Calculated properties

Crystal  Symmetry  Theory  Remark  Density of states within about 0.2 eV of the Fermi level [states/eV per atom]
Sn₆In₂CuAu  C2  PBEsol  doubtful  0.405